At the r2SCAN+rVV10 level, B2 Co2 Sm1 (I4/mmm) shows an E_f of -0.50 eV/atom.
As measured, GaAs (F-43m) has a static permittivity of 13.1 (300 K). According to r2SCANh, zinc-blende GaAs has a static dielectric constant κ of 12.7.
According to r2SCAN+rVV10, Sr2 Te6 Y3 (C2/m) has a difference in %R between polarizations (λ = 633 nm) of 0 points, a ⟨ε2^inter⟩ (λ = 800–2500 nm) of 0.0, a ⟨σ_abs⟩/V over the 700–1350 nm band for a small sphere in H₂O of 1.85 μm² per μm³ and a ⟨σ_abs⟩/V over the 400–700 nm band for a small sphere in H₂O of 4.8 μm² per μm³.
According to HSE06, AgHg2InSe4 (Cm) has a MFP below which phonons contribute 50% of κ_lat at room temperature (HSE06, BTE) of 6.1 nm and a HSE06 four-phonon scattering fraction for heat-carrying modes at room temperature of 41.1 %.